Computed values

Calculations on Sr2Bi2O7 (Imma) with r²SCAN yield a V/N of 15.2 Å3/atom.

With r²SCAN, we obtain for Mn<sub>3</sub>Fe<sub>4</sub>Co<sub>8</sub>Ni (Pm-3m, cubic) a V/N of 11.4 Å3/atom.

Calculations on KRhTe2 (R-3m) with r²SCAN+rVV10 yield a V/N of 27.7 Å3/atom.

With r²SCAN, we obtain for MgBe<sub>2</sub>Ti<sub>4</sub>N<sub>6</sub> (P3m1, trigonal) a V/N of 8.9 Å3/atom.